{"compound": "amorphous InGaZnO4", "method": "r2SCAN", "remark": "a learned potential made the glass; not checked against measurements", "mean electron effective mass [m_e]": 0.235}
{"compound": "α-cristobalite SiO2(101) with 4.9 single silanols per nm²", "system": "etch step (*O)3Si(NH2) + HCl(g) → (*O)3SiCl + NH3(g) (HCl replacing NH2), 1.63 nm² cell", "method": "HSE06-D3(BJ)//r2SCAN+rVV10 with a CCSD(T) cluster correction", "remark": "not checked against measurements", "reaction energy (from the separated reactants to the separated products) [eV]": -0.18, "reaction energy (from the separated reactants to the adsorbed products, before desorption) [eV]": -0.38, "desorption energy of the gaseous product [eV]": 0.20}